Calculated properties

[rev-vdW-DF2] adsorbed Cl atom on Si-terminated tetragonal WSi2(112) in the presence of preadsorbed O (12.1 atoms nm⁻²), A = 1.24 nm² (remark: the surface itself rearranges; the layer rearranges into a higher form than its reference, and a lower one may exist; may include a further rebuilding of the surface): shortest bond from adsorbate Cl to surface Si = 2.03 Å